Computed values

Crystal	Space group	Case	Method	Remark	Result	experiment
AcGaF6	R-3m	at 4 GPa	HSE06	without LO-TO splitting	highest zone-center phonon 604 cm-1	-
ScPdAg	#42	-	LAK	-	density of states within about 0.4 eV of the Fermi level 0.503 states/eV per atom	-
Cs2TaOBr3Cl2	#42	-	r²SCAN	-	hole mass (harmonic mean over directions) 1.222 m_e; highest zone-centre vibration of the computed cell 932.5 cm⁻¹; energy of mixing from Cs2TaOCl5 and Cs2TaOBr5 in the I4mm structure -0.252 meV/atom	-
LuLi5F8	#119	-	optB88-vdW	-	theoretical band gap 7.67 eV	-
Ti3Mo3C4N2	#99	-	LDA	-	density of states within about 0.4 eV of the Fermi level 0.483 states/eV per atom	-
Sc2InAlN4	#10	[100] axis strained by +3.6%, remaining dimensions unchanged	GW (G0W0 from r²SCAN)	-	theoretical band gap 2.50 eV	-
NiAs-type CoS	#194	-	RPA@r²SCAN	-	formation energy -0.35 eV/atom	formation enthalpy -20.2 kcal/mol, or -0.438 eV/atom (298 K)
TlZnF3	#221	-	r²SCAN	-	lattice constant a 4.124 Å; density 7.737 g/cm³; mean distance to the nearest neighbour 2.233 Å; mean distance from Tl to its 12 nearest neighbours 2.916 Å	-